RuAl (CsCl structure) Σ3 (112)[1-10] STGB containing Zn substituted for Ru (boundary loaded with 4.59 solute atoms per nm²) was studied in r²SCAN (remark: the solute changed the boundary's structure), where its shortest Zn-Al distance equals 2.57 Å, its shortest Zn-Ru distance equals 2.58 Å, its Bader charge of the Zn solute equals -0.18 e and its expansion normal to the boundary, relative to the clean one equals 0.01 Å.